Calculated properties

compound; symmetry; system; method; remark; result; expt.
tetragonal BaNi2SnSb (100); P4/nmm; t_film = 4.5 Å; r²SCAN; -; work function φ 3.41 eV; -
layered hexagonal MgMoN2; -; vanadium replacing magnesium, 1/8 substitution; r²SCAN+D3(BJ)-ATM; -; "total spin magnetic moment of the cell 3 Bohr magnetons; maximum site-projected spin moment 2.180 Bohr magnetons"; -
Mo; Pm-3n; (001) surface, 3.1 Å film; MS0; -; work function φ 4.20 eV; Mo (bcc, Im-3m): work function = 4.53 eV (single crystal, (001) face)
HfTi5In6; Immm; -; PBEsol; -; Debye temperature from elastic wave velocities 341.3 K; -
hexagonal Ru9Ir; P-6m2; -; MACE-MPA-0 (machine-learned potential); -; ΔEf -0.01 eV per atom; -
tetragonal NaAgF4; I4/mcm; neutral oxygen interstitial defect, 24-atom supercell; HSE06; -; "computed maximum bandgap in the neighbourhood of the Fermi energy 3.118 eV; computed energy gap between occupied and unoccupied states 2.899 eV"; -
tetragonal Hf2NbCN2 (110); I4mm; t_film = 11.2 Å; r²SCAN; -; surface energy γ 1.60 J m⁻²; -
RuCoCu; -; (10-10) film, about 9 Å thick, with Pt for the outermost Cu; HISS; -; computed energy band gap 0.00 eV; -
triclinic RbCrI3; P-1; neutral rubidium vacancy, 30-atom supercell; ωB97X; -; "total spin magnetic moment of the cell 23 Bohr magnetons; maximum site-projected spin moment 3.666 Bohr magnetons"; -
orthorhombic RbCuZnS2; Cmme; -; AM05; doubtful: it includes the strain energy of another functional's geometry; ΔEf -0.70 eV per atom; -
orthorhombic WSi2C3 (010); Imm2; t_film = 9.6 Å; PBEsol; -; computed energy band gap 0.00 eV; -
RhCu4Al5; -; (110) film, about 9 Å thick ({310} on the underlying cubic axes), with Ni for the outermost Cu; MGGAC; -; density of electronic states g(E) within roughly 0.2 eV on either side of the Fermi level 0.409 states/eV per atom; -
hexagonal Sc3Pd2In3 (10-10); P-62m; t_film = 19.2 Å; r²SCAN; -; surface energy γ 1.52 J m⁻²; -
Rb2NaCuF6; Fm-3m; -; SevenNet-l3i5 (machine-learned potential); -; bulk modulus 42 GPa; -
MgPb2SSe2; Imm2; -; PET-OMat-S (machine-learned potential); -; cell volume per atom 26.0 A^3/atom; -
trigonal CsAgSnCl6 (11-20); P312; t_film = 13.6 Å; HSEsol; -; E_vac − E_CBM 4.45 eV; -
double perovskite Sr2LuNbO6; -; -; vdW-DF-cx; doubtful: it includes the strain energy of another functional's geometry; ΔEf -3.42 eV per atom; -
monoclinic Al3TeSe3; Pm; -; rev-vdW-DF2; -; ΔEf -0.64 eV per atom; -
Cu2GeS3; Imm2; Sn substituting for Ge, 1 in 5; LDA; doubtful: it includes the strain energy of another functional's geometry; substitution energy 0.02 eV; -
cubic CeSb; Fm-3m; lead replacing antimony, 1/16 substitution; rMS-RPBEl; doubtful; total spin magnetic moment of the cell 13.69 Bohr magnetons; -
hexagonal Pd3Ag (0001); P63/mmc; t_film = 9.1 Å; r²SCAN; -; "average nearest-neighbour interatomic distance 2.775 Å; slab thickness between the outermost nuclei 7.069 Å; minimum interatomic distance 2.764 Å"; -
Al6C3N2; R-3m; Cr substituting for Al (next to 3 C), 1 in 18; PBEsol+DMFT; -; "largest persistent d-electron local moment in the paramagnet 1.935 Bohr magnetons; maximum short-time (τ = 0) d-shell moment 2.440 Bohr magnetons"; -
Ag11CuSn3Sb; Pmm2; neutral Sb-on-Ag antisite (site 5 of 6), 32-atom cell; HSE06; -; density of electronic states g(E) within roughly 0.4 eV on either side of the Fermi level 0.228 states/eV per atom; -
tetragonal SnGeSi4; I-4m2; -; PBEsol; -; cell volume per atom 22.6 A^3/atom; -
Te2SeO7; Pmn21; sheet, 2 layers; r²SCAN; -; E_vac − E_CBM 4.85 eV; -
hexagonal BaIr (11-20); P63/mmc; t_film = 10.9 Å; r²SCAN+SOC; -; work function φ 2.25 eV; -
2H-CuAlO2; P63/mmc; indium replacing aluminum, 1/18 substitution; r²SCAN; -; substitution energy 5.02 eV; -
Cr5B2Ge; I4/mcm; neutral Cr vacancy (3-fold site), 32-atom cell, from the pure elements; PET-OMat-S (machine-learned potential); -; E_f 1.58 eV; -
ZrTaAlC; P63mc; (10-10) surface, 5.5 Å film; PBEsol; -; density of electronic states g(E) within roughly 0.2 eV on either side of the Fermi level 0.683 states/eV per atom; -
orthorhombic WSnS3Se; Imm2; -; PBEsol; -; ΔEf -0.46 eV per atom; -
triclinic ordered PbSn2S0.5Se2.5; P1; -; PBEsol; -; "unit-cell edge length a 4.213 Å; unit-cell edge length b 7.298 Å; c 11.16 Å"; -
rhombohedral Ga7Te10; R32; nickel replacing gallium (site 1 of 3), 1/14 substitution; PBEsol; -; substitution energy 1.47 eV; -